LAK on r2SCAN geometries run on amorphous In-Zn oxide (In:Zn = 1:3), Zn atom (bonded to 5 O; 3.75 Å from the defect) at an O vacancy holding one H (charge -1; as H on metal; the missing O was bonded to 1 In and 3 Zn; nearest metals In at 1.7 Å, Zn at 1.9 Å, Zn at 2.0 Å, Zn at 2.2 Å and Zn at 3.1 Å) (remark: such values missed their lab check; a learned potential made the glass; it may ionize in a larger cell; metals trap two of the electrons, and in HSE06 such forms are almost never as stable as charge +1) finished: quadrupole coupling C_Q of ⁶⁷Zn = -14.3 MHz
LAK on r2SCAN geometries run on amorphous In-Ga-Zn oxide (In:Ga:Zn = 2:1:3), Zn atom (bonded to 4 O at 1.95 to 2.05 Å), defect-free, quenched sample 5 (remark: such values missed their lab check; a learned potential made the glass) finished: quadrupole coupling C_Q of ⁶⁷Zn = 22.0 MHz
HSE06 on r2SCAN geometries run on amorphous In-Ga-Zn oxide (In:Ga:Zn = 1:1:2), Zn atom (bonded to 4 O; 3.24 Å from the defect) at an O vacancy with one H 2.1 Å away (charge -1; as H on metal; the missing O was bonded to 2 Ga and 1 Zn; the metals nearest to the vacant site are Ga at 1.4 Å, Ga at 1.4 Å, Zn at 2.1 Å, In at 3.1 Å and Zn at 3.1 Å) (remark: such values missed their lab check; a learned potential made the glass; metals trap two of the electrons, and in HSE06 such forms are almost never as stable as charge +1) finished: quadrupole coupling C_Q of ⁶⁷Zn = -17.2 MHz
DFT-r2SCAN run on amorphous In-Zn mixed oxide with a molar In-to-Zn ratio of 1:2, Zn atom (bonded to 4 O; 3.34 Å from the defect) at an O vacancy (charge +2; the missing O was bonded to 2 In and 2 Zn; nearest metals Zn at 2.2 Å, In at 2.5 Å, Zn at 2.6 Å, In at 2.6 Å and Zn at 3.3 Å) (remark: such values missed their lab check; a learned potential made the glass) finished: quadrupole coupling C_Q of ⁶⁷Zn = 22.9 MHz, field-gradient asymmetry η = 0.87
LAK on r2SCAN geometries run on amorphous Ga-Zn mixed oxide with a molar Ga-to-Zn ratio of 1:2, Zn atom (bonded to 4 O; 3.02 Å from the defect) at interstitial H (charge -1; as H on metal; nearest metals Ga at 1.5 Å, Ga at 2.6 Å, Zn at 2.9 Å, Zn at 3.0 Å and Ga at 3.1 Å) (remark: such values missed their lab check; a learned potential made the glass; usually not the lowest form at this charge; includes a lasting rearrangement of the glass) finished: quadrupole coupling C_Q of ⁶⁷Zn = 15.1 MHz
LAK on r2SCAN geometries run on amorphous Ga-Zn oxide (Ga:Zn = 2:1), Zn atom (bonded to 4 O; 2.58 Å from the defect) at interstitial H (charge -1; as a hydroxyl; nearest metals Ga at 2.5 Å, Zn at 2.6 Å, Ga at 2.7 Å, Zn at 2.7 Å and Zn at 2.9 Å) (remark: such values missed their lab check; a learned potential made the glass; metals trap two of the electrons; includes a lasting rearrangement of the glass) finished: quadrupole coupling C_Q of ⁶⁷Zn = -10.5 MHz
HSE06 on r2SCAN geometries run on amorphous In-Zn oxide (In:Zn = 1:5), Zn atom (with a share of the trapped electrons; neighbours O at 1.96 and 2.02 Å; H at 1.76 Å; nearest metal Zn at 2.51 Å; 1.71 Å from the defect) at an O vacancy with one H 2.7 Å away (charge -1; as H on metal; the missing O was bonded to 4 Zn; the metals nearest to the vacant site are Zn at 1.6 Å, Zn at 1.7 Å, Zn at 1.7 Å, Zn at 2.8 Å and Zn at 3.1 Å) (remark: such values missed their lab check; a learned potential made the glass; metals trap two of the electrons, and in HSE06 such forms are almost never as stable as charge +1) finished: quadrupole coupling C_Q of ⁶⁷Zn = 11.1 MHz, field-gradient asymmetry η = 0.77
HSE06 on r2SCAN geometries run on amorphous In-Zn oxide (In:Zn = 2:1), Zn atom (bonded to 6 O; to 5 O without the defect; 2.62 Å from the defect) at interstitial H (charge -1; as a hydroxyl; nearest metals Zn at 2.4 Å, Zn at 2.5 Å, Zn at 2.5 Å, Zn at 2.6 Å and In at 3.0 Å) (remark: such values missed their lab check; a learned potential made the glass; it may ionize in a larger cell; metals trap two of the electrons, and in HSE06 such forms are almost never as stable as charge +1) finished: quadrupole coupling C_Q of ⁶⁷Zn = -15.5 MHz
LAK on r2SCAN geometries run on amorphous phase of In-Ga-Zn-O with 3:1:1 cation stoichiometry, Zn atom (bonded to 4 O; 2.40 Å from the defect) at interstitial H (charge +1; as a hydroxyl; nearest metals Zn at 2.4 Å, In at 2.6 Å, In at 2.7 Å, In at 2.8 Å and In at 3.4 Å) (remark: such values missed their lab check; a learned potential made the glass; the sign means little, as η is near 1) finished: quadrupole coupling C_Q of ⁶⁷Zn = -13.2 MHz
LAK on r2SCAN geometries run on amorphous Ga-Zn mixed oxide with a molar Ga-to-Zn ratio of 1:1, Zn atom (bonded to 4 O; 3.81 Å from the defect) at an O vacancy (charge +2; the missing O was bonded to 2 Ga and 1 Zn; nearest metals Zn at 1.5 Å, Ga at 2.1 Å, Ga at 2.9 Å, Zn at 3.1 Å and Ga at 3.3 Å) (remark: such values missed their lab check; a learned potential made the glass; includes a lasting rearrangement of the glass) finished: quadrupole coupling C_Q of ⁶⁷Zn = 31.2 MHz
LAK on r2SCAN geometries run on amorphous InGaZnO4 (cooled at 3 K/ps), Zn atom (bonded to 4 O; to 5 O without the defect; 2.33 Å from the defect) at an O vacancy (charge 0; the missing O was bonded to 2 In and 2 Zn; nearest metals In at 1.9 Å, In at 1.9 Å, Zn at 2.2 Å, Zn at 2.3 Å and Ga at 3.4 Å) (remark: such values missed their lab check; a learned potential made the glass) finished: quadrupole coupling C_Q of ⁶⁷Zn = 31.7 MHz
LAK on r2SCAN geometries run on amorphous phase of In-Ga-Zn-O with 1:1:4 cation stoichiometry, Zn atom (bonded to 4 O; 3.48 Å from the defect) at an O vacancy (charge 0; the missing O was bonded to 1 In and 2 Zn; nearest metals Zn at 1.6 Å, Zn at 1.7 Å, In at 1.8 Å, Zn at 2.8 Å and In at 3.0 Å) (remark: such values missed their lab check; a learned potential made the glass) finished: quadrupole coupling C_Q of ⁶⁷Zn = 15.2 MHz
LAK on r2SCAN geometries run on amorphous Ga-Zn mixed oxide with a molar Ga-to-Zn ratio of 1:5, Zn atom (bonded to 4 O; 3.62 Å from the defect) at interstitial H (charge -1; as a hydroxyl; nearest metals Zn at 2.3 Å, Zn at 2.3 Å, Ga at 2.4 Å, Zn at 2.4 Å and Zn at 2.6 Å) (remark: such values missed their lab check; a learned potential made the glass; it may ionize in a larger cell; metals trap two of the electrons, and in HSE06 such forms are almost never as stable as charge +1) finished: quadrupole coupling C_Q of ⁶⁷Zn = 23.4 MHz
LAK on r2SCAN geometries run on amorphous phase of In-Ga-Zn-O with 1:3:6 cation stoichiometry, Zn atom (bonded to 4 O at 1.92 to 2.04 Å), defect-free quenched configuration #6 (remark: such values missed their lab check; a learned potential made the glass) finished: quadrupole coupling C_Q of ⁶⁷Zn = 28.0 MHz
HSE06 on r2SCAN geometries run on amorphous phase of In-Ga-Zn-O with 5:1:3 cation stoichiometry, Zn atom (bonded to 4 O; 3.48 Å from the defect) at interstitial H (charge -1; as a hydroxyl; nearest metals Zn at 2.6 Å, Zn at 2.6 Å, In at 2.6 Å, In at 2.6 Å and Ga at 2.7 Å) (remark: such values missed their lab check; a learned potential made the glass; metals trap two of the electrons, and in HSE06 such forms are almost never as stable as charge +1; includes a lasting rearrangement of the glass) finished: quadrupole coupling C_Q of ⁶⁷Zn = -9.0 MHz
r2SCAN with semicore states run on amorphous phase of In-Ga-Zn-O with 1:2:1 cation stoichiometry, Zn atom (bonded to 4 O at 1.89 to 2.24 Å), defect-free quenched configuration #8 (remark: such values missed their lab check; a learned potential made the glass) finished: quadrupole coupling C_Q of ⁶⁷Zn = 31.6 MHz
HSE06 on r2SCAN geometries run on amorphous In-Zn mixed oxide with a molar In-to-Zn ratio of 1:1, Zn atom (bonded to 3 O; to 4 O without the defect; 2.25 Å from the defect) at an O vacancy holding one H (charge -1; as H on metal; the missing O was bonded to 1 In and 3 Zn; nearest metals Zn at 2.2 Å, Zn at 2.2 Å, Zn at 2.2 Å, In at 2.3 Å and Zn at 2.7 Å) (remark: such values missed their lab check; a learned potential made the glass; it may ionize in a larger cell; metals trap two of the electrons, and in HSE06 such forms are almost never as stable as charge +1) finished: quadrupole coupling C_Q of ⁶⁷Zn = 21.5 MHz
LAK on r2SCAN geometries run on amorphous phase of In-Ga-Zn-O with 1:3:2 cation stoichiometry, Zn atom (bonded to 6 O; to 5 O without the defect; 3.84 Å from the defect) at an O vacancy (charge +2; the missing O was bonded to 2 Ga and 1 Zn; nearest metals Ga at 1.9 Å, Zn at 2.1 Å, Ga at 2.6 Å, Ga at 3.2 Å and Zn at 3.3 Å) (remark: such values missed their lab check; a learned potential made the glass) finished: quadrupole coupling C_Q of ⁶⁷Zn = 23.4 MHz
LAK on r2SCAN geometries run on amorphous Ga-Zn mixed oxide with a molar Ga-to-Zn ratio of 5:1, Zn atom (bonded to 5 O; 3.23 Å from the defect) at interstitial H (charge -1; as a hydroxyl; nearest metals Ga at 2.5 Å, Ga at 2.5 Å, Ga at 2.5 Å, Zn at 2.6 Å and Ga at 3.2 Å) (remark: such values missed their lab check; a learned potential made the glass; metals trap two of the electrons) finished: quadrupole coupling C_Q of ⁶⁷Zn = 22.0 MHz